r2SCAN meta-GGA predicts that a neutral Ta-on-Cu antisite in Ta3Cu in Pm-3n (32-atom cell) has a density of states within about 0.4 eV of the Fermi energy of 0.950 states/eV per atom.